Q: What does DFT (r2SCAN) give for the (001) surface of Ho2HgO4 in C2/m (remark: 4f levels left out)?
A: The VBM depth below vacuum is 6.4 eV.

Q: What does DFT (r2SCAN) give for the (0001) surface of NaCeS2 in R-3m?
A: The VBM depth below vacuum is 1.9 eV.

Task: estimate the DFT (r2SCAN) result for the (10-14) surface of NaInS2 in R-3m.
Answer: VBM depth below vacuum 5.6 eV

Task: estimate the r2SCAN+rVV10 result for the (100) surface of MgZrN2 in I41/amd.
Answer: VBM depth below vacuum 4.2 eV

Q: What does DFT (r2SCAN) give for the (0001) facet of thallium vanadium oxide (Tl$_4$V$_2$O$_7$) in P$\bar{3}$m1, trigonal?
A: The VBM depth below vacuum is 5.2 eV.

Task: estimate the r2SCAN+rVV10 result for the (0001) surface of Na2ReBr6 in P-31m.
Answer: VBM depth below vacuum 6.8 eV

Q: What does DFT (r2SCAN) give for the (0001) facet of potassium copper arsenide (K$_3$Cu$_3$As$_2$) in R$\bar{3}$m, rhombohedral?
A: The VBM depth below vacuum is 2.2 eV.

Task: estimate the DFT (r2SCAN) result for the (010) facet of gallium niobium oxide (GaNbO$_4$) in Cmmm, orthorhombic.
Answer: VBM depth below vacuum 7.5 eV

Task: estimate the DFT (r2SCAN) result for the (001) surface of Li8NbO6 in P-1.
Answer: VBM depth below vacuum 3.3 eV

Task: estimate the DFT (r2SCAN) result for the (001) facet of cesium iron oxide (Cs$_2$FeO$_4$) in Pnma, orthorhombic.
Answer: VBM depth below vacuum 4.3 eV

Q: What does r2SCAN+rVV10 give for the (001) Ruddlesden-Popper Sr$_2$ZrO$_4$ surface in I4/mmm, tetragonal?
A: The VBM depth below vacuum is 4.5 eV.

Q: What does r2SCAN+rVV10 give for the (0001) InGeSe$_3$ surface in P$\bar{3}$1m, trigonal?
A: The VBM depth below vacuum is 6.2 eV.

Q: What does r2SCAN+rVV10 give for the (010) facet of zinc tantalum nitride (Zn$_2$TaN$_3$) in Cmc2$_1$, orthorhombic?
A: The VBM depth below vacuum is 5.3 eV.

Task: estimate the DFT (r2SCAN) result for the (001) facet of cesium zinc zirconium selenide (Cs$_2$ZnZrSe$_4$) in Fddd, orthorhombic.
Answer: VBM depth below vacuum 4.8 eV

Q: What does DFT (r2SCAN) give for the (110) HP3-SiS$_2$ surface?
A: The VBM depth below vacuum is 7.0 eV.

Task: estimate the r2SCAN+rVV10 result for the (11-1) surface of Rb3GeSe3 in C2/c.
Answer: VBM depth below vacuum 3.7 eV